Computed values

AlAs in F-43m, fully relaxed (001)[110] shear deformation
functional: PBEsol
shear force per unit deformed area at 1.4% shear strain: 0.73 GPa
shear force per unit deformed area at 3.5% shear strain: 1.80 GPa
shear force per unit deformed area at 7% shear strain: 3.57 GPa
shear force per unit deformed area at 10.5% shear strain: 5.24 GPa
shear force per unit deformed area at 14% shear strain: 6.81 GPa
shear force per unit deformed area at 17.5% shear strain: 8.19 GPa